Calculated properties

HSE06 run on TiWSi4 (space group F222, No. 22) finished: electronic DOS in a window of about ±0.2 eV centered on the Fermi energy = 0.187 states/eV per atom
r²SCAN run on Ti2NiSi (space group P4/mmm), on the lattice of V2NiSi finished: electronic DOS in a window of about ±0.2 eV centered on the Fermi energy = 0.826 states/eV per atom, mean Fermi velocity ⟨vF⟩ = 3.808 10⁵ m/s, highest spin moment of any atom = 0.000 Bohr magnetons